## Zr diffusion along the Σ5 (310)[001] symmetric tilt grain boundary in fcc Cu
r²SCAN results
remark: this method missed its lab check; may depend on the cell's width
activation energy for migration of the Zr interstitial or interstitialcy along [001]: 1.99 eV